When a polar orthorhombic Hf0.5Zr0.5O2(111) thin film (space group Pca2_1) with rhodium (111) top and bottom electrodes shorted together (6 cation planes thick, ordered alloy, fcc Rh strained to fit the film, abrupt single-domain model, polarization counted from cubic fluorite, with 1/2 O removed for each outermost cation at its top interface, polarized away from the top interface) is calculated with LDA on r2SCAN+rVV10 geometries (remark: not checked against measurements; includes any change in the interface's reconstruction), the formation energy of the O-deficient interface from the stoichiometric one, referenced to O2 at 0 K without correction is 3.50 eV per O removed.